Calculated properties

With GGA-PBE, we obtain for Zr3FeOs5 in R-3m, No. 166 a largest local moment of 1.87 Bohr magnetons, a magnetisation μ_0M of 0.00 T, a spin polarization ratio at the Fermi energy (absolute value) of 0.0 % and an energetic preference for ferromagnetism over the lowest-lying alternative ordering of -1 meV per magnetic atom.

Calculations on K3GdF6 in P21/c, No. 14 with r2SCAN+rVV10 (remark: the magnetic order is undecided) yield a largest local moment of 6.83 Bohr magnetons, a magnetisation μ_0M of 0.44 T and an energetic preference for ferromagnetism over the lowest-lying alternative ordering of 0.0 meV per magnetic atom.

With r²SCAN, we obtain for Na2MnTe2 in P3m1 a largest local moment of 4.47 Bohr magnetons, a magnetisation μ_0M of 0.00 T and an energetic preference for ferromagnetism over the lowest-lying alternative ordering of -23.9 meV per magnetic atom.

Calculations on Cr2O3F in Pmn21 with r2SCAN+U (remark: the magnetic order is undecided) yield a largest local moment of 2.26 Bohr magnetons, a magnetisation μ_0M of 0.97 T, a spin polarization ratio at the Fermi energy (absolute value) of 100 % and an energetic preference for ferromagnetism over the lowest-lying alternative ordering of 1 meV per magnetic atom.

With r2SCAN+rVV10, we obtain for AgGdTe2 in P3m1, No. 156 a largest local moment of 7.02 Bohr magnetons, a magnetisation μ_0M of 0.00 T and an energetic preference for ferromagnetism over the lowest-lying alternative ordering of -2 meV per magnetic atom.

Calculations on Cd2FeOCl5 in P2/m, No. 10 with r2SCAN+U yield a largest local moment of 3.57 Bohr magnetons, a magnetisation μ_0M of 0.00 T and an energetic preference for ferromagnetism over the lowest-lying alternative ordering of -327 meV per magnetic atom.

With r²SCAN, we obtain for NaReO(PO4) in C2/c a largest local moment of 1.12 Bohr magnetons, a magnetisation μ_0M of 0.00 T and an energetic preference for ferromagnetism over the lowest-lying alternative ordering of -290 meV per magnetic atom.

With r²SCAN, we obtain for NaFeF4 in Fdd2, No. 43 a largest local moment of 3.92 Bohr magnetons, a magnetisation μ_0M of 0.00 T and an energetic preference for ferromagnetism over the lowest-lying alternative ordering of -59 meV per magnetic atom.

Calculations on UAl4 in Imma, No. 74 with GGA-PBE yield a largest local moment of 2.02 Bohr magnetons, a magnetisation μ_0M of 0.00 T, a spin polarization ratio at the Fermi energy (absolute value) of 0.0 % and an energetic preference for ferromagnetism over the lowest-lying alternative ordering of -69 meV per magnetic atom.

With r²SCAN, we obtain for NbMnRu2 in Fm-3m, No. 225 (remark: the magnetic order is undecided) a largest local moment of 3.83 Bohr magnetons, a magnetisation μ_0M of 0.00 T, a spin polarization ratio at the Fermi energy (absolute value) of 0.0 % and an energetic preference for ferromagnetism over the lowest-lying alternative ordering of -2 meV per magnetic atom.

Calculations on Cs3NiO2(O2)2 in P-1, No. 2 with r2SCAN+U yield a largest local moment of 0.80 Bohr magnetons, a magnetisation μ_0M of 0.15 T and an energetic preference for ferromagnetism over the lowest-lying alternative ordering of 1 meV per magnetic atom.

Calculations on Mn4BeAl3 in P4/mmm, No. 123 with r²SCAN yield a largest local moment of 3.18 Bohr magnetons, a magnetisation μ_0M of 0.00 T, a spin polarization ratio at the Fermi energy (absolute value) of 0.0 % and an energetic preference for ferromagnetism over the lowest-lying alternative ordering of -25 meV per magnetic atom.